DFT results

With ωB97X-D3(BJ), we obtain for the reactant complex of the gas-phase ligand exchange Pt(CH3)2(cod) + Al(N(CH3)2)3 → Pt(N(CH3)2)(CH3)(cod) + Al(N(CH3)2)2(CH3) (singlet; cod: 1,5-cyclooctadiene) a length of the Pt–C bond that is cleaved in the reaction of 2.06 Å, a Pt-C MBO (bond broken on reaction) of 0.95, a length of the Al–N bond that is cleaved in the reaction of 1.79 Å, an Al-N MBO (bond broken on reaction) of 1.04, a platinum–nitrogen distance for the bond that the reaction forms of 4.05 Å and a Mayer bond order for the platinum–nitrogen bond established in the course of the reaction of 0.03.
Calculations on the transition state of the gas-phase protolysis Pt(CH3O)(MeCp)(CH3)2 + CH3OH → Pt(CH3O)2(MeCp)(CH3) + CH4 (singlet path) with ωB97X-D3(BJ) yield a bond-breaking Pt···C distance of 2.28 Å, an order of the breaking platinum-carbon bond from Mayer analysis of 0.53, a bond-breaking H···O distance of 1.40 Å, an order of the breaking hydrogen-oxygen bond from Mayer analysis of 0.29, a Pt-O distance (forming bond) of 2.13 Å and a Mayer bond order of the forming Pt-O bond of 0.41.